WTi7C6N2 (Pm, #6), molybdenum at the titanium position (Mo_Ti) (site 1 of 7), 1 in 14 / DFT-r2SCAN / substitution energy E_sub 2.09 eV
corundum-type In2S3, iridium at the indium position (Ir_In), 1 in 12 / PET-OMat-S (machine-learned potential) / substitution energy E_sub 0.68 eV